DFT results

MACE-MPA-0 (machine-learned potential) gives Zn2SiO4 in I-42m a polycrystalline shear modulus in the Voigt-Reuss-Hill approximation of 36.92 GPa, a Hill Young's modulus E_H of 98.59 GPa, an elastic stiffness c11 of 135.4 GPa, an elastic stiffness c12 of 78.35 GPa, an elastic stiffness c13 of 86.65 GPa and an elastic stiffness c33 of 123.7 GPa.

MACE-MPA-0 (machine-learned potential) gives Cu4LuYO8 in I-4 a polycrystalline shear modulus in the Voigt-Reuss-Hill approximation of 56.86 GPa, a Hill Young's modulus E_H of 152.1 GPa, a maximum phonon frequency at Γ (simulation cell) of 572.0 cm^-1, a mixing energy relative to LuCu2O4 and YCu2O4 in the I41/a structure of 0.905 meV per atom, a Voigt-Reuss-Hill Poisson ratio ν_VRH of 0.337 and a polycrystalline longitudinal sound velocity of 5.756 km s⁻¹.